First-principles data

Compound; Space group; Method; Result
ordered InAs0.875P0.125; F-43m; r2SCAN with spin–orbit coupling; "energy separation between the VBM and the split-off band 0.31 eV; spin-orbit-induced spin splitting in the valence band 0.00 meV; spin splitting ΔCB 0.00 meV"
ordered K0.5Na0.5Cl; R-3m; r2SCAN with spin–orbit coupling; "energy separation between the VBM and the split-off band 0.12 eV; spin-orbit-induced spin splitting in the valence band 0.00 meV; spin-splitting coefficient αVB 0.00 eV Å; spin splitting ΔCB 0.00 meV; SOC-induced spin-splitting parameter α (conduction band) 0.00 eV Å"
K3La2YSe6; C2/m; r2SCAN with spin–orbit coupling; "energy separation between the VBM and the split-off band 0.38 eV; spin-orbit-induced spin splitting in the valence band 0.00 meV; spin-splitting coefficient αVB 0.00 eV Å; spin splitting ΔCB 0.00 meV; SOC-induced spin-splitting parameter α (conduction band) 0.00 eV Å"
BeCdSi2As4; I-4; r2SCAN with spin–orbit coupling; "energy separation between the VBM and the split-off band 0.29 eV; spin-orbit-induced spin splitting in the valence band 0.00 meV; spin splitting ΔCB 0.00 meV"
BaHfF6; Fm-3m; r2SCAN with spin–orbit coupling; "energy separation between the VBM and the split-off band 0.031 eV; spin-orbit-induced spin splitting in the valence band 0.00 meV; spin-splitting coefficient αVB 0.00 eV Å; spin splitting ΔCB 0.00 meV; SOC-induced spin-splitting parameter α (conduction band) 0.00 eV Å"
spinel Y2ZnSe4; -; r2SCAN with spin–orbit coupling; "energy separation between the VBM and the split-off band 0.41 eV; spin-orbit-induced spin splitting in the valence band 0.00 meV; spin-splitting coefficient αVB 0.00 eV Å; spin splitting ΔCB 0.00 meV; SOC-induced spin-splitting parameter α (conduction band) 0.00 eV Å"
KAlBr6; P1; r2SCAN with spin–orbit coupling; "energy separation between the VBM and the split-off band 0.23 eV; spin-orbit-induced spin splitting in the valence band 76 meV; spin-splitting coefficient αVB 0.31 eV Å; spin splitting ΔCB 4 meV"
Cu2HgSiSe3S; Cm; r2SCAN with spin–orbit coupling; "energy separation between the VBM and the split-off band 0.066 eV; spin-orbit-induced spin splitting in the valence band 14 meV; spin-splitting coefficient αVB 0.34 eV Å; spin splitting ΔCB 4 meV; SOC-induced spin-splitting parameter α (conduction band) 0.45 eV Å"